DFT results

According to TASK, Ge4SSeTe2 [Pm, monoclinic] (remark: doubtful: the gap is so narrow that the bands may be inverted) has a hole mass (harmonic mean over directions) of 0.062 m_e.

According to r²SCAN, AlLuTa2O8 [P2] has a hole mass (harmonic mean over directions) of 1.710 m_e.

According to PBE, ZrSiC2 [P6_3mc, hexagonal] (-1.2% biaxial strain parallel to (0001)) has a hole mass (harmonic mean over directions) of 0.619 m_e.

At the PBE level, Ti3HfO8 [P2/m, monoclinic] shows a hole mass (harmonic mean over directions) of 2.236 m_e.

At the r²SCAN level, PbSi5N8 [R-3m] (remark: doubtful) shows a hole mass (harmonic mean over directions) of 0.975 m_e.

At the PBE+D3(BJ) level, Mg2Br3I [P3m1, trigonal] shows a hole mass (harmonic mean over directions) of 0.581 m_e, a shear modulus (Hill average) of 11.77 GPa, a Young's modulus (Hill average) of 29.47 GPa, an elastic constant C11 of 58.47 GPa and an elastic constant C12 of 16.24 GPa.

At the PBEsol level, ZrPbO2Se [P4/mmm, tetragonal] (P = 6 GPa) shows a hole mass (harmonic mean over directions) of 0.160 m_e.

At the r²SCAN level, SnHfSi2O8 [Pm, monoclinic] shows a hole mass (harmonic mean over directions) of 1.704 m_e.

At the RPBE level, NaLiS2 [P63/mmc] shows a hole mass (harmonic mean over directions) of 0.859 m_e.

According to LDA, berlinite (AlPO4) (remark: doubtful) has a hole mass (harmonic mean over directions) of 3.655 m_e.

At the PBEsol+D3(BJ) level, HgCdI4 [P-4m2, tetragonal] shows a hole mass (harmonic mean over directions) of 0.435 m_e.

At the PBE level, AlGaO3 [R-3, rhombohedral] (+2.4% [0001] uniaxial strain, lateral dimensions fixed) shows a hole mass (harmonic mean over directions) of 1.672 m_e, an energy relative to the unstrained cell of 5.752 meV/atom and a uniaxial stress, positive in tension of 8.673 GPa.

At the PW91 level, PbHfSrBaO6 [F-43m, cubic] (remark: doubtful) shows a hole mass (harmonic mean over directions) of 1.310 m_e.

According to PBEsol, a 2D slab of ZrPI has a hole mass (harmonic mean over directions) of 0.326 m_e.

At the PBEsol level, Tl3AsSe2S [Cm, monoclinic] (+2.25% biaxial strain parallel to (001), zero out-of-plane strain) shows a hole mass (harmonic mean over directions) of 0.329 m_e, an energy relative to the unstrained cell of 3.511 meV/atom and a mean in-plane stress, positive in tension of 0.875 GPa.

At the r²SCAN level, AlGa2ScO6 [Cm, monoclinic] (remark: doubtful) shows a hole mass (harmonic mean over directions) of 4.505 m_e.

According to PBE+U, Ti2SrPbO6 [Fm-3m, cubic] (remark: doubtful) has a hole mass (harmonic mean over directions) of 1.411 m_e.

At the PW91 level, PtRb2C2 [P-3m1, trigonal] (using the K2PtC2 cell parameters) (remark: doubtful) shows a hole mass (harmonic mean over directions) of 0.359 m_e.

According to WC, AlGaCu2O4 [P-3m1, trigonal] (remark: doubtful) has a hole mass (harmonic mean over directions) of 4.359 m_e.

According to PBE, NbRb3Te4 [I-42m, tetragonal] (remark: doubtful) has a hole mass (harmonic mean over directions) of 2.612 m_e.

According to revTPSS, a 2D slab of SnGeBi4Te8 has a hole mass (harmonic mean over directions) of 0.618 m_e.

According to PBEsol, MoW3O12 [I4mm, tetragonal] (-1.5% biaxial strain parallel to (100)) (remark: doubtful) has a hole mass (harmonic mean over directions) of 1.704 m_e.

At the PBEsol level, NbNaO3 [Amm2, orthorhombic] (under uniaxial strain of -1% in the [010] direction) (remark: doubtful) shows a hole mass (harmonic mean over directions) of 1.611 m_e.

At the LDA level, Pb3GeO4 [Cm] (at 3 GPa) (remark: doubtful) shows a hole mass (harmonic mean over directions) of 0.600 m_e.